Calculated properties

formula & space group & system & theory & remark & result \\
\hline
ordered In$_{0.25}$Ga$_{0.25}$Al$_{0.5}$P(100) surface & I-42m, no. 121 & 13.9 Å thick & r²SCAN+rVV10 & - & electron affinity 4.15 eV \\
FeAuSb$_{4}$(001) surface & P2$_{1}$/c, no. 14 & 12.9 Å thick & GGA-PBEsol & - & work function 4.22 eV \\
WCs$_{2}$Br$_{6}$ (111) surface & Fm$\bar{3}$m & 12.2 Å slab & LDA+SOC & - & density of states within about 0.2 eV of the Fermi level 1.084 states/eV per atom \\
LaMn$_{2}$SiN(100) surface & Cmcm, no. 63 & 5.7 Å thick & r²SCAN & not the ground state; doubtful & work function 3.42 eV \\
Nb$_{2}$Ni$_{3}$Si & P6$_{3}$/mmc, no. 194 & - & HSE06 & doubtful: it includes the strain energy of another functional's geometry & energy of formation -0.40 eV per atom \\
ErPdSb & F-43m & Au substituting for Pd, 1 in 8 & HSE06 & - & density of states within about 0.4 eV of the Fermi level 0.520 states/eV per atom; spin polarisation near the Fermi level -80.61 %; net spin moment of the cell 22.14 μB; largest spin moment on one atom 3.025 μB \\
Mg$_{2}$PdGa$_{3}$ & P6$_{3}$/mmc, no. 194 & substitutional aluminum impurity at the gallium site ($\mathrm{Al_{Ga}}$), 1 in every 18 substituted & HSE06 & - & substitution energy -0.13 eV \\
ordered Cd$_{0.8}$Hg$_{0.2}$S$_{0.4}$Se$_{0.6}$ & R3m, no. 160 & - & PET-MAD-S 1.6+D3(BJ) (machine-learned potential) & - & bulk modulus 54 GPa \\
Cs$_{2}$RbGaF$_{6}$(110) surface & Fm-3m, no. 225 & 9.7 Å thick & r²SCAN & - & surface energy 0.38 J/m² \\
In$_{2}$AlNP$_{2}$(010) surface & Imm2, no. 44 & 9.8 Å thick & HSEsol & - & ionization potential 4.93 eV \\
Sc$_{3}$RuPt$_{2}$(110) surface & P4/mmm, no. 123 & 4.6 Å thick & PBEsol+DMFT & - & calculated band gap 0.00 eV \\
ordered Mg$_{0.5}$Cd$_{0.5}$S$_{0.5}$Se$_{0.5}$ & P3m1, no. 156 & substitutional arsenic impurity at the sulfur site ($\mathrm{As_{S}}$) (site 3 of 3), 1 in every 9 substituted & LDA & - & net spin moment of the cell 1 μB; largest spin moment on one atom 0.243 μB \\
GaAl$_{6}$As$_{6}$Sb & R3m, no. 160 & neutral antimony-on-aluminum antisite defect ($\mathrm{Sb_{Al}}$) (site 4 of 6), relative to the pure elements, supercell of 42 atoms & HSE06 & doubtful: it includes the strain energy of another functional's geometry & defect formation energy 2.97 eV \\
K$_{2}$CdPbO$_{4}$ & P2/m, no. 10 & neutral interstitial xenon atom ($\mathrm{Xe_{i}}$), relative to the pure elements, supercell of 32 atoms & SevenNet-0 (machine-learned potential) & - & defect formation energy 5.96 eV \\
YScCu$_{2}$Ga$_{2}$ & P-3m1, no. 164 & - & PET-MAD-S 1.6 (machine-learned potential) & - & energy of formation -0.58 eV per atom \\
Nb$_{5}$CrMn$_{4}$ & P4/mmm, no. 123 & - & HSE12 & - & calculated band gap 0.00 eV \\